Computed values

BaAuGe2 (Cmcm), (001) surface, 11.2 Å film by LDA → vacuum work function 3.30 eV
Hg4Sr3ZnO8 (R-3m) by PBEsol → static dielectric constant ε0 11.7
Ga3Al2N4P (Cm), neutral P antisite on the Ga site (site 3 of 3), 30-atom cell, from the pure elements by HSE06 → formation energy E_f 2.82 eV
BeCd2ZnS4 (R3m), (11-20) surface, 3.8 Å film by PBEsol → CBM depth below vacuum 3.63 eV
In3AsSSe2(1 0 0) (Pmn2_1), 10.3 Å film by PBEsol → computed direct band gap 0.913 eV
RbNa2Bi (Fm-3m) by PET-MAD-S 1.6 (machine-learned potential) → atomic volume 32.1 Å³ per atom
rock-salt ScS (Fm-3m), In-on-Sc substitution, 1 in 27 by SG4 (remark: doubtful: it includes the strain energy of another functional's geometry) → substitution energy E_sub 4.00 eV
SrPd2Au4 (I4/mmm) by HISS → DOS within ~0.2 eV of EF 0.225 states/eV per atom
Sr3Zn3Si2Ge (R32) by r2SCAN → formation energy -0.53 eV atom⁻¹
Sr2ZnTeO6 (C2/m), Ag substituting for Zn, 1 in 4 by AM05 (remark: doubtful: it includes the strain energy of another functional's geometry) → substitution energy E_sub 3.61 eV
CaAu2GaGe(1 0 0) (P4/nmm), 8.6 Å film by r²SCAN+SOC → vacuum work function 3.98 eV
AuCoO2(10-10) (R-3m), 8.3 Å film by PBEsol (remark: doubtful) → vacuum work function 5.04 eV